Calculated properties

With PBEsol ΔSCF on r²SCAN+rVV10 geometries, we obtain for an N atom (bonded to 2 H and C, and to Ru of the surface) of intact adsorbed tBuNH2 on bare Ru(0001) (coverage 0.99 per nm²) (remark: not checked against measurements) a core-level N 1s binding-energy shift (relative to N bonded to 2 H and C in gaseous tBuNH2, after adding the adsorbate-free surface's work function) of 0.11 eV. Calculations on an O atom (bonded to 3 Ga at 1.82 to 2.16 Å) in amorphous 2:2:1 indium-gallium-zinc oxide (defect-free, quenched sample 7) with HSE06 on r²SCAN geometries (remark: such values missed their lab check; a learned potential made the glass) yield a ¹⁷O QCC (C_Q) of 4.93 MHz. Calculations on the band of the rock of CH3 bonded to Si (18 modes per cell) on Si(111), with one CH3 on each top Si atom (1.2 nm² cell) with rev-vdW-DF2 (remark: not checked against measurements) yield an IIR per cell (E ⊥ surface) of 0.2 km/mol. Calculations on an unsupported (110) nanosheet comprising 8 cationic layers of orthorhombic Pca21-HfO2 (polar axis c, with 1 HF taken up on each face per 36 Å² cell) with one-shot HSE06 on r²SCAN+rVV10 orbitals and geometries (remark: not checked against measurements) yield a surface formation energy (mean of both faces, relative to the crystal and free HF at 0 K) of 0.46 J m⁻², a formation energy relative to monoclinic P21/c bulk and gas-phase HF at 0 K of 202.9 meV per cation, an E(parent bulk) − E(monoclinic P21/c bulk) of 71.9 meV per cation and a [E(slab + n HF) − E(bare slab) − n E(HF)]/n of -2.759 eV.